First-principles data

Crystal	Case	Functional	Single-atom (Einstein) wavenumber (stiffest axis, with all other atoms held) [cm-1]
4H-silicon carbide	substitutional vanadium on the silicon site neighboring the fluorine interstitial, 4H polytype, charge +2, Cs symmetry, atom: the defect's F, with 1 C and 1 V as neighbours	PBEsol at r²SCAN's lattice	736